Simulation summary

TASK on r2SCAN geometries gives GaAs (F-43m) with Al on 1.56% of the Ga sites (3.4×10²⁰ cm⁻³) (periodic array of neutral dopants, at the undoped r2SCAN lattice, no spin-orbit coupling) (remark: not checked against measurements) a conduction band velocity normalized to the undoped band's at the level one electron per dopant would reach (corrected for the dopant array's band folding) of 1, a retained spectral weight (unfolded conduction band, at the level for 1 electron/dopant) of 99 %, a contribution of aluminum orbitals to the conduction band at the hypothetical Fermi surface for one electron per dopant of 0.2 % and a host CB weight on the substitution site before doping (at EF for one electron per dopant) of 1.0 %.
TASK on r2SCAN geometries predicts that α-phase Ga2O3 (space group R-3c) with 6.25% of the Ga atoms replaced by Ge (2.6×10²¹ cm⁻³) (periodically repeated neutral dopants, lattice constants fixed at the undoped r2SCAN values, no SOC) (remark: not checked against measurements) has a band velocity at the Fermi surface normalized to the undoped band's (corrected for the dopant array's band folding) of 1, an unfolded spectral weight at the Fermi level of 79 %, a projection of the band onto Ge atoms at the Fermi surface of 18 % and a pre-doping band weight on the replaced atom at EF of 3.3 %.
r2SCAN predicts that heavily Si-doped InAlP2 (P-4m2) with 3.12% substitution on the In sublattice (3.4×10²⁰ cm⁻³) (ordered alloy, neutral dopants in a periodic supercell, undoped r2SCAN lattice parameters, without SOC) (remark: not checked against measurements) has a band velocity at the Fermi surface normalized to the undoped band's (corrected for the dopant array's band folding) of 0.96, an unfolded spectral weight at the Fermi level of 79 %, a projection of the band onto Si atoms at the Fermi surface of 6.8 % and a pre-doping band weight on the replaced atom at EF of 1.4 %.
TASK on r2SCAN+rVV10 geometries predicts that Mo-substituted 2H-WSe2 (P63/mmc, 4.17% of W replaced, N_Mo = 6.7×10²⁰ cm⁻³) (bulk layered host at its undoped r2SCAN+rVV10 lattice constants, regularly spaced neutral dopants, without spin-orbit effects) (remark: not checked against measurements) has a conduction band velocity normalized to the undoped band's at the level one electron per dopant would reach (corrected for the dopant array's band folding) of 0.96, a retained spectral weight (unfolded conduction band, at the level for 1 electron/dopant) of 94 %, a contribution of molybdenum orbitals to the conduction band at the hypothetical Fermi surface for one electron per dopant of 10 % and a host CB weight on the substitution site before doping (at EF for one electron per dopant) of 3.2 %.
HSE06 on r2SCAN geometries predicts that bulk GaAs (F-43m) in which Hg substitutes for 6.25% of the Ga (N_Hg = 1.4×10²¹ cm⁻³) (periodically repeated neutral dopants, lattice constants fixed at the undoped r2SCAN values, no SOC) (remark: not checked against measurements) has a band velocity at the Fermi surface normalized to the undoped band's (corrected for the dopant array's band folding) of 0.98, an unfolded spectral weight at the Fermi level of 71 %, a projection of the band onto Hg atoms at the Fermi surface of 7.4 % and a pre-doping band weight on the replaced atom at EF of 1.8 %.
LAK on r2SCAN geometries predicts that diamond (Fd-3m) with Si on 1.56% of the C sites (2.8×10²¹ cm⁻³) (periodic array of neutral dopants, at the undoped r2SCAN lattice, no spin-orbit coupling) (remark: not checked against measurements) has a conduction band velocity normalized to the undoped band's at the level one electron per dopant would reach (corrected for the dopant array's band folding) of 1.03, a retained spectral weight (unfolded conduction band, at the level for 1 electron/dopant) of 92 %, a contribution of silicon orbitals to the conduction band at the hypothetical Fermi surface for one electron per dopant of 3.3 % and a host CB weight on the substitution site before doping (at EF for one electron per dopant) of 1.6 %.
HSE06 on r2SCAN geometries gives zinc-blende SiC (3C, F-43m) with 6.25% Se substitution on the C sublattice (3.0×10²¹ dopants/cm³) (periodically repeated neutral dopants, lattice constants fixed at the undoped r2SCAN values, no SOC) (remark: not checked against measurements) a band velocity at the Fermi surface normalized to the undoped band's (corrected for the dopant array's band folding) of 1.06, an unfolded spectral weight at the Fermi level of 75 %, a projection of the band onto Se atoms at the Fermi surface of 5.1 % and a pre-doping band weight on the replaced atom at EF of 1.4 %.
HSE06 on r2SCAN geometries gives Zn2SnO4 (P4122) with 12.5% of the Sn sites occupied by Sb (1.5×10²¹ cm⁻³) (periodically repeated neutral dopants, lattice constants fixed at the undoped r2SCAN values, no SOC) (remark: not checked against measurements) a band velocity at the Fermi surface normalized to the undoped band's (corrected for the dopant array's band folding) of 1.03, an unfolded spectral weight at the Fermi level of 94 %, a projection of the band onto Sb atoms at the Fermi surface of 8.9 % and a pre-doping band weight on the replaced atom at EF of 3.0 %.
r2SCAN gives heavily In-doped Si3Ge (P-4m2) with 0.521% substitution on the Si sublattice (1.9×10²⁰ cm⁻³) (ordered alloy, neutral dopant supercell, mm2 site bonded to 2 Si and 2 Ge, cell not relaxed after doping (undoped r2SCAN lattice), no spin-orbit) (remark: not checked against measurements; another form is close in energy, and other methods may prefer it; the mass is rough, as the band is strongly mixed) a band velocity at the Fermi surface normalized to the undoped band's (corrected for the dopant array's band folding) of 0.93.
TASK on r2SCAN geometries gives cubic ZnS (F-43m) with In on 1.56% of the Zn sites (4.0×10²⁰ cm⁻³) (periodic array of neutral dopants, at the undoped r2SCAN lattice, no spin-orbit coupling) (remark: not checked against measurements) a conduction band velocity normalized to the undoped band's at the level one electron per dopant would reach (corrected for the dopant array's band folding) of 0.97, a retained spectral weight (unfolded conduction band, at the level for 1 electron/dopant) of 90 %, a contribution of indium orbitals to the conduction band at the hypothetical Fermi surface for one electron per dopant of 1.3 % and a host CB weight on the substitution site before doping (at EF for one electron per dopant) of 0.7 %.
r2SCAN predicts that bulk BAs (F-43m) in which Cd substitutes for 3.12% of the B (N_Cd = 1.1×10²¹ cm⁻³) (periodically repeated neutral dopants, lattice constants fixed at the undoped r2SCAN values, no SOC) (remark: not checked against measurements; the mass is rough, as the band is strongly mixed) has a band velocity at the Fermi surface normalized to the undoped band's (corrected for the dopant array's band folding) of 0.89.
TASK on r2SCAN geometries predicts that Y-doped ZnO (P63mc, 1.39% of Zn sites substituted, 5.9×10²⁰ cm⁻³) (periodically repeated neutral dopants, lattice constants fixed at the undoped r2SCAN values, no SOC) (remark: not checked against measurements) has a band velocity at the Fermi surface normalized to the undoped band's (corrected for the dopant array's band folding) of 1, an unfolded spectral weight at the Fermi level of 98 %, a projection of the band onto Y atoms at the Fermi surface of 0.7 % and a pre-doping band weight on the replaced atom at EF of 0.7 %.
HSE06 on r2SCAN+rVV10 geometries gives 2H-MoTe2 (P63/mmc) with Ta on 4.17% of the Mo sites (5.4×10²⁰ cm⁻³) (bulk layered crystal, periodic array of neutral dopants, at the undoped r2SCAN+rVV10 lattice, no spin-orbit coupling) (remark: not checked against measurements) a band velocity at the Fermi surface normalized to the undoped band's (corrected for the dopant array's band folding) of 0.94, an unfolded spectral weight at the Fermi level of 76 %, a projection of the band onto Ta atoms at the Fermi surface of 4.6 % and a pre-doping band weight on the replaced atom at EF of 2.9 %.
r2SCAN gives MgZnO2 (Pmc21) with Sn on 12.5% of the Zn sites (2.6×10²¹ cm⁻³) (ordered alloy, periodic array of neutral dopants, at the undoped r2SCAN lattice, no spin-orbit coupling) (remark: not checked against measurements; the host is distorted throughout the cell) a conduction band velocity normalized to the undoped band's at the level one electron per dopant would reach (corrected for the dopant array's band folding) of 0.77, a retained spectral weight (unfolded conduction band, at the level for 1 electron/dopant) of 74 %, a contribution of tin orbitals to the conduction band at the hypothetical Fermi surface for one electron per dopant of 10 % and a host CB weight on the substitution site before doping (at EF for one electron per dopant) of 3.9 %.
TASK on r2SCAN geometries gives BN in the cubic F-43m structure with 3.12% of the N atoms replaced by Si (2.7×10²¹ cm⁻³) (periodic doping, neutral charge state, lattice vectors held at pristine r2SCAN values, 3m symmetry at the dopant, SOC off) (remark: not checked against measurements; another form is close in energy, and other methods may prefer it) a normalised unfolded VB group velocity vs. the undoped VB, at the one-hole-per-dopant Fermi level of 0.81, a Bloch character retained by the unfolded valence band at the energy to which one hole per dopant would empty it of 66 %, a share of the band on Si in the valence band at the level that one hole per dopant would reach of 1.4 % and a percentage of valence-band character on the replaced atom in the pristine host at the Fermi energy set by one hole per dopant of 2.7 %.
HSE06 on r2SCAN geometries gives MgZnO2 (Pmc21) with Ce on 12.5% of the Zn sites (2.6×10²¹ cm⁻³) (ordered alloy, periodic array of neutral dopants, at the undoped r2SCAN lattice, no spin-orbit coupling) (remark: not checked against measurements) a band velocity at the Fermi surface normalized to the undoped band's (corrected for the dopant array's band folding) of 0.99, an unfolded spectral weight at the Fermi level of 83 %, a projection of the band onto Ce atoms at the Fermi surface of 9.1 % and a pre-doping band weight on the replaced atom at EF of 3.9 %.
r2SCAN on r2SCAN+rVV10 geometries gives Te-substituted 2H-WSe2 (P63/mmc, 1% of Se replaced, N_Te = 3.2×10²⁰ cm⁻³) (bulk layered host at its undoped r2SCAN+rVV10 lattice constants, regularly spaced neutral dopants, without spin-orbit effects) (remark: not checked against measurements) a conduction band velocity normalized to the undoped band's at the level one electron per dopant would reach (corrected for the dopant array's band folding) of 1.01, a retained spectral weight (unfolded conduction band, at the level for 1 electron/dopant) of 99 %, a contribution of tellurium orbitals to the conduction band at the hypothetical Fermi surface for one electron per dopant of 0.6 % and a host CB weight on the substitution site before doping (at EF for one electron per dopant) of 0.3 %.
TASK on r2SCAN geometries gives heavily doped InSb (F-43m) with 3.12% substitution of In by Zn ([Zn] = 4.5×10²⁰ cm⁻³) (periodic doping, neutral charge state, lattice vectors held at pristine r2SCAN+rVV10 values, SOC off) (remark: not checked against measurements) a band velocity at the Fermi surface normalized to the undoped band's (corrected for the dopant array's band folding) of 0.99, an unfolded spectral weight at the Fermi level of 99 %, a projection of the band onto Zn atoms at the Fermi surface of 1.0 % and a pre-doping band weight on the replaced atom at EF of 0.6 %.
r2SCAN gives Zn2SnO4 (P4122) with Ga on 3.12% of the Zn sites (7.7×10²⁰ cm⁻³) (periodic array of neutral dopants, site beside 6 O, at the undoped r2SCAN lattice, site symmetry 2, no spin-orbit coupling) (remark: not checked against measurements; another form is close in energy, and other methods may prefer it) a band velocity at the Fermi surface normalized to the undoped band's (corrected for the dopant array's band folding) of 1, an unfolded spectral weight at the Fermi level of 99 %, a projection of the band onto Ga atoms at the Fermi surface of 1.1 % and a pre-doping band weight on the replaced atom at EF of 0.6 %.
HSE06 on r2SCAN geometries predicts that anatase TiO2 (I41/amd) with a 6.25% Ge fraction on the Ti sublattice (1.8×10²¹ cm⁻³) (periodically repeated neutral dopants, lattice constants fixed at the undoped r2SCAN values, no SOC) (remark: not checked against measurements) has a conduction band velocity normalized to the undoped band's at the level one electron per dopant would reach (corrected for the dopant array's band folding) of 0.98, a retained spectral weight (unfolded conduction band, at the level for 1 electron/dopant) of 90 %, a contribution of germanium orbitals to the conduction band at the hypothetical Fermi surface for one electron per dopant of 0.0 % and a host CB weight on the substitution site before doping (at EF for one electron per dopant) of 6.0 %.
LAK on r2SCAN geometries gives ZnO (P63mc) with Ti on 1.39% of the Zn sites (5.9×10²⁰ cm⁻³) (periodic array of neutral dopants, at the undoped r2SCAN lattice, no spin-orbit coupling) (remark: not checked against measurements) a band velocity at the Fermi surface normalized to the undoped band's (corrected for the dopant array's band folding) of 0.98, an unfolded spectral weight at the Fermi level of 96 %, a projection of the band onto Ti atoms at the Fermi surface of 1.9 % and a pre-doping band weight on the replaced atom at EF of 0.6 %.
TASK on r2SCAN geometries gives anatase TiO2 (I41/amd) with Sb on 6.25% of the Ti sites (1.8×10²¹ cm⁻³) (periodic array of neutral dopants, at the undoped r2SCAN lattice, no spin-orbit coupling) (remark: not checked against measurements) a band velocity at the Fermi surface normalized to the undoped band's (corrected for the dopant array's band folding) of 0.97, an unfolded spectral weight at the Fermi level of 91 %, a projection of the band onto Sb atoms at the Fermi surface of 0.2 % and a pre-doping band weight on the replaced atom at EF of 6.0 %.
HSE06 on r2SCAN geometries predicts that AlSb (F-43m) with Ge on 6.25% of the Sb sites (1.1×10²¹ cm⁻³) (periodic array of neutral dopants, at the undoped r2SCAN+rVV10 lattice, no spin-orbit coupling) (remark: not checked against measurements) has a band velocity at the Fermi surface normalized to the undoped band's (corrected for the dopant array's band folding) of 1.01, an unfolded spectral weight at the Fermi level of 95 %, a projection of the band onto Ge atoms at the Fermi surface of 6.8 % and a pre-doping band weight on the replaced atom at EF of 5.4 %.